First-principles data

| Crystal | System | Functional | Remark | Average Cl–Zn ICOHP of added Cl bonded to 2 Zn [eV] | avg. Cl-Zn bond order from ICOBI, added Cl on 2 Zn |
|---|---|---|---|---|---|
| initially bare wurtzite ZnO(10-10), after adsorbing 4.5 HCl per nm² | 1.34 nm² cell | r2SCAN+rVV10 | from a provisional projection | -1.60 | 0.25 |